{"formula": "VHfTaC3", "sg": "I4mm", "xc": "r²SCAN+D3(BJ)", "average volume per atom [Å³/atom]": 10.8}
{"formula": "ScBiSb2S6", "sg": "Cm", "xc": "HSE06+D3(BJ)", "hole effective mass (harmonic mean over directions) [m_0]": 0.419}